GGA-PBEsol run on ZrNbN₂ (P6̄m2) finished: mass per unit volume = 7.969 g/cm3, average nearest-neighbour interatomic distance = 2.215 angstrom, lattice constant a = 3.043 angstrom, c lattice constant = 5.514 angstrom, average nearest-neighbor distance at the 6-coordinate Zr site = 2.270 angstrom
LDA run on SnS₂O₆ (Pa3̄) (remark: doubtful: it includes the strain energy of another functional's geometry) finished: ΔEf = -1.6 eV per atom
r²SCAN run on In₃Al₃P₃Sb₂As (P1) finished: volume per atom = 26 Å³ per atom
PBE+U run on MgCo₃Zn₄O₈ (P3m1) finished: volume per atom = 12 Å³ per atom
GGA-PBE run on Ce₂ZrO₆ (P3̄m1), (0001) plane strained biaxially by -0.8% (remark: without LO-TO splitting) finished: highest Γ-point phonon frequency = 535 cm^-1
r²SCAN run on B11 ZrAg (P4/nmm) (remark: doubtful: it includes the strain energy of another functional's geometry) finished: ΔEf = -0.1 eV per atom
HSE run on MgTiO3 (P4mm) finished: computed lowest direct bandgap = 4.930 eV [observed: MgTiO3 (geikielite, R-3): band gap 3.7 eV]
GGA-PBE run on ZrVSi₂ (Pmc2₁), in the ZrTiSi₂ lattice finished: near-Fermi-level density of states (DOS, window half-width ≈ 0.2 eV) = 0.727 states/eV per atom
GGA-PBEsol run on ordered Ge₀.₂₅Si₀.₇₅O₂ (Cmmm) finished: effective mass of electrons = 0.43 m_e
GGA-PBEsol run on GaB3As2Sb2 (P3m1), at 4 GPa finished: near-Fermi-level density of states (DOS, window half-width ≈ 0.2 eV) = 0.076 states/eV per atom
GGA-PBEsol run on thortveitite-type indium digermanate (C2/m), uniaxial strain ε = +1% along [010] (remark: without LO-TO splitting) finished: highest Γ-point phonon frequency = 979 cm^-1
r²SCAN run on Cs₅Ni₂FeO₆ (I4̄2d) finished: magnetic moment = 0.1 μB/atom